First-principles data

r2SCAN gives niobium iron silicide (NbFeSi) (space group Pnma) an energy of formation of -0.56 eV per atom.
r²SCAN+rVV10 gives SiClF$_{3}$ (space group P2$_{1}$) an energy of formation of -2.92 eV per atom.
HSE06 gives rubidium iron molybdenum oxide (RbFeMo$_{2}$O$_{8}$) (space group P$\bar{3}$m1) an energy of formation of -1.99 eV per atom.
r²SCAN+rVV10 predicts that barium strontium chloride (Ba$_{2}$Sr$_{3}$Cl$_{9}$) (space group C2) has an energy of formation of -2.81 eV per atom.
r²SCAN+rVV10 gives RbBiMgPdO6 (space group P312) an energy of formation of -1.45 eV per atom.
PBE gives alpha-WB an energy of formation of -0.37 eV per atom. In experiments on it, the formation enthalpy is -66.1 kJ/mol, or -0.343 eV/atom (tetragonal, 298 K).
r²SCAN+rVV10 gives rubidium lithium iodide (Rb$_{3}$Li$_{2}$I$_{5}$) (space group Imm2) an energy of formation of -1.57 eV per atom.
r²SCAN+rVV10 predicts that RbCuBr3 (space group Pm-3m) has an energy of formation of -1.06 eV per atom.
r2SCAN predicts that intermetallic RuRh$_{2}$AgZn$_{4}$ (space group I4/mmm) has an energy of formation of -0.23 eV per atom.
r2SCAN predicts that tungsten molybdenum telluride (WMoTe$_{4}$) (space group P$\bar{6}$m2) has an energy of formation of -0.20 eV per atom.
PBE predicts that As$_{2}$O$_{3}$ (space group P4$_{2}$/mbc) has an energy of formation of -0.95 eV per atom. When As4O6 (phase not stated) is measured, the formation enthalpy is -1300 kJ/mol, or -1.35 eV/atom (298 K).
r2SCAN predicts that magnesium rhodium hydride (MgRh$_{7}$H$_{2}$) (space group Fm$\bar{3}$m) has an energy of formation of -0.14 eV per atom.
r²SCAN+rVV10 predicts that cubic Rb$_{3}$Bi has an energy of formation of -0.48 eV per atom.
HSE06+D3 gives zirconium selenide (ZrSe$_{3}$) (space group P2$_{1}$/m) an energy of formation of -1.26 eV per atom.
PBEsol predicts that RbSCN (space group Pmc2$_{1}$) has an energy of formation of -0.40 eV per atom. As measured, RbSCN (Pbcm) has a formation enthalpy of -226 kJ/mol (298 K).
r2SCAN gives TlAuHfSe3 (space group Cmcm) an energy of formation of -0.86 eV per atom.
r2SCAN predicts that europium beryllium silicide (Eu$_{2}$BeSi$_{3}$) (space group Imm2) has an energy of formation of -0.53 eV per atom.
r²SCAN+rVV10 gives yttrium silver chloride (YAg$_{3}$Cl$_{6}$) (space group R3) an energy of formation of -1.46 eV per atom.
r²SCAN+U predicts that silver nickel iron fluoride (AgNiFeF$_{6}$) (space group P4/nmm) has an energy of formation of -2.17 eV per atom.
r²SCAN+D4 predicts that BiPtSe (space group R3m) has an energy of formation of -0.28 eV per atom.
PBE predicts that intermetallic LiIrGa$_{2}$ (space group Fm$\bar{3}$m) has an energy of formation of -0.48 eV per atom.
r²SCAN+U predicts that chromium titanium oxide (Cr$_{2}$TiO$_{5}$) (space group P$\bar{1}$) has an energy of formation of -2.71 eV per atom.
PBE predicts that CsV2F6 (space group Fd-3m) has an energy of formation of -2.84 eV per atom.
r2SCAN predicts that Cs14Cu11O13 (space group C2) has an energy of formation of -1.07 eV per atom.